- MnHfO3 (space group R-3), on the lattice of MnPtO3: SCAN maximum spin magnetic moment on a single atom 4.489 μB
- HgInGaTe4 (space group I-4, no. 82): r2SCAN meta-GGA formation energy from the elements -0.39 eV per atom